Simulation summary

Au3 Cl3 Cs3 K1 Rb2 (Cm) by SCAN+rVV10 → volume per atom 39.5 A^3/atom